Calculated properties

When chlorine incorporated on the arsenic sublattice in zinc-blende BAs (q = +2) is calculated with r2SCAN (remark: rough, as an atom is too loosely held to be harmonic), the radial force constant kr between Cl and each of its 2 nearest B neighbours is -2.1 eV/Å² and the k_stretch(Cl–B) for the 3rd–4th nearest B is -2.1 eV/Å².